1. Hf5Mo2Co8Al5 (I4/mmm): DFT (r2SCAN) density 9.79 g/cm³, decomposition energy ΔE_d (compound minus competing phases) 83 meV atom⁻¹, E_coh 5.36 eV atom⁻¹, density of states at the Fermi level 0.34 per eV per atom
2. Fe2In3GaO9 (Cmcm): r²SCAN+U+rVV10 density 6.38 g/cm³, decomposition energy ΔE_d (compound minus competing phases) 10 meV atom⁻¹
3. Mn3Ir4 (R3): DFT (r2SCAN) density 15.83 g/cm³, decomposition energy ΔE_d (compound minus competing phases) 98 meV atom⁻¹, E_coh 5.77 eV atom⁻¹, density of states at the Fermi level 0.79 per eV per atom
4. YFe2GeC (Cmcm): DFT (r2SCAN) density 6.67 g/cm³, decomposition energy ΔE_d (compound minus competing phases) 33 meV atom⁻¹, E_coh 5.36 eV atom⁻¹, density of states at the Fermi level 0.26 per eV per atom
5. Co2CuGe3 (C2/m): DFT (r2SCAN) density 8.19 g/cm³, decomposition energy ΔE_d (compound minus competing phases) 96 meV atom⁻¹, E_coh 4.14 eV atom⁻¹, density of states at the Fermi level 0.39 per eV per atom
6. Ir2FeGa (P42/mmc): DFT (r2SCAN) density 15.53 g/cm³, decomposition energy ΔE_d (compound minus competing phases) 13 meV atom⁻¹, E_coh 5.77 eV atom⁻¹, density of states at the Fermi level 0.28 per eV per atom
7. BaZn2S3 (Pbcn): DFT (r2SCAN) density 4.10 g/cm³, decomposition energy ΔE_d (compound minus competing phases) 66 meV atom⁻¹, E_coh 3.71 eV atom⁻¹
8. Ti2C (R-3m): DFT (r2SCAN) density 4.52 g/cm³, decomposition energy ΔE_d (compound minus competing phases) 20 meV atom⁻¹, E_coh 6.39 eV atom⁻¹, density of states at the Fermi level 0.67 per eV per atom
9. TaFe2Rh (P4/mmm): DFT (r2SCAN) density 12.02 g/cm³, decomposition energy ΔE_d (compound minus competing phases) 21 meV atom⁻¹, E_coh 5.93 eV atom⁻¹, density of states at the Fermi level 0.56 per eV per atom
10. Zn4PF5 (P2): r²SCAN+rVV10 density 4.94 g/cm³, decomposition energy ΔE_d (compound minus competing phases) 33 meV atom⁻¹, E_coh 3.47 eV atom⁻¹
11. CuGe2Sb3 (Imm2), treated as non-magnetic: r²SCAN+rVV10 density 5.81 g/cm³, E_coh 3.34 eV atom⁻¹, density of states at the Fermi level 0.112 per eV per atom
12. NbGe6 (P-1): DFT (r2SCAN) density 6.17 g/cm³, decomposition energy ΔE_d (compound minus competing phases) 103 meV atom⁻¹, E_coh 4.28 eV atom⁻¹, density of states at the Fermi level 0.15 per eV per atom
13. La2In3N5 (Cmc21): DFT (r2SCAN) density 6.76 g/cm³, decomposition energy ΔE_d (compound minus competing phases) 30 meV atom⁻¹, E_coh 4.54 eV atom⁻¹
14. Rh2TaSn (I4/mmm): DFT (r2SCAN) density 13.06 g/cm³, decomposition energy ΔE_d (compound minus competing phases) 80 meV atom⁻¹, E_coh 6.00 eV atom⁻¹, density of states at the Fermi level 0.66 per eV per atom
15. SrScO (P2/m): DFT (r2SCAN) density 3.09 g/cm³, decomposition energy ΔE_d (compound minus competing phases) 67 meV atom⁻¹, E_coh 4.96 eV atom⁻¹, density of states at the Fermi level 0.54 per eV per atom
16. La3SnTe2 (P-3m1): DFT (r2SCAN) density 6.22 g/cm³, decomposition energy ΔE_d (compound minus competing phases) 41 meV atom⁻¹, E_coh 4.83 eV atom⁻¹, density of states at the Fermi level 0.41 per eV per atom